Cu₂O(100) with a bridging OH density of 5.6 nm⁻², as a model of the native oxide on Cu, H2O adsorbed on a full inhibitor layer of acetic acid (bound by AcOH + OH* → C2H3O2* + H2O; 5.6 per nm²), supercell area of 1.43 nm² / transition-state theory on r2SCAN+rVV10 (remark: this method missed its lab check on layers' densities and losses; the reference surface relaxed to a lower form) / activation energy of non-dissociative desorption at 250 °C (Arrhenius) 0.39 eV / log10 of the desorption prefactor of the molecularly adsorbed species in s⁻¹ at 250 °C 16.6 / decadic logarithm of the molecular desorption rate constant in s⁻¹ at 150 °C 12.0 / decadic logarithm of the molecular desorption rate constant in s⁻¹ at 250 °C 12.9
a-HfO₂ with a surface OH coverage of 6.7 per nm², H2O adsorbed on a full inhibitor layer of 3-hexyne (bound by hexyne + H* → C6H11*; 2.5 per nm²), supercell area of 1.19 nm² / transition-state theory on ωB97M-V//r2SCAN+rVV10 (remark: r2SCAN+rVV10 missed its lab check on layers' densities and losses; one patch of a glass that a learned potential made) / activation energy of non-dissociative desorption at 250 °C (Arrhenius) 0.92 eV / decadic logarithm of the molecular desorption rate constant in s⁻¹ at 150 °C 5.6 / decadic logarithm of the molecular desorption rate constant in s⁻¹ at 250 °C 7.7 / decadic logarithm of the molecular desorption rate constant in s⁻¹ at 350 °C 9.1 / decadic logarithm of the molecular desorption rate constant in s⁻¹ at 450 °C 10.1
a-TiO₂ with a surface OH coverage of 4.1 per nm², HfCl4 adsorbed on a full inhibitor layer of trimethoxy(propyl)silane (bound by Si(nPr)(OMe)3 + H* → SiC5H13O2* + CH4O; 2.0 per nm²), supercell area of 1.46 nm² / transition-state theory on rev-vdW-DF2//r2SCAN+rVV10 (remark: not checked against measurements; it binds more strongly between the inhibitors; one patch of a glass that a learned potential made; with estimated vibrations) / activation energy of non-dissociative desorption at 250 °C (Arrhenius) 1.15 eV / decadic logarithm of the molecular desorption rate constant in s⁻¹ at 150 °C 4.8 / decadic logarithm of the molecular desorption rate constant in s⁻¹ at 250 °C 7.4 / decadic logarithm of the molecular desorption rate constant in s⁻¹ at 350 °C 9.2
clean W(110) surface, AlCl3 adsorbed on a full inhibitor layer of aniline (bound by aniline → C6H6N* + ½ H2; 2.0 per nm²), less one molecule per cell,, supercell area of 1.48 nm² / transition-state theory on optB88-vdW//r2SCAN+rVV10 (remark: not checked against measurements; with estimated vibrations) / activation energy of non-dissociative desorption at 250 °C (Arrhenius) 2.72 eV / decadic logarithm of the molecular desorption rate constant in s⁻¹ at 150 °C -15.7 / decadic logarithm of the molecular desorption rate constant in s⁻¹ at 250 °C -9.5 / decadic logarithm of the molecular desorption rate constant in s⁻¹ at 350 °C -5.3